Calculated properties

Calculations on WPd2 (space group Immm, no. 71) (+1% biaxial strain in the (001) plane) with r²SCAN-L yield a cell volume per atom of 15.3 Å^3/atom.
With HSEsol, we obtain for tetragonal silicon disulfide (-3% uniaxial strain along [001]) a calculated minimum vertical band gap of 4.241 eV.